DFT results

When C on B's site beside C on N's site in free-standing monolayer h-BN is calculated with r²SCAN+rVV10+SOC (remark: the electrons may not be bound; the conduction band edge is a weakly bound state; such values missed their lab check), the charge-state transition level (0/1-) under the CBM is -0.17 eV.
We ran optB88-vdW//rev-vdW-DF2 on *Ti(NH)F3 → *TiNF3 + *H on the N/Ti-terminated TiN(100) facet (remark: the same calculation in rev-vdW-DF2 missed its lab check) and found that its intrinsic activation energy of the surface step, from the adsorbed reactant is 1.50 eV.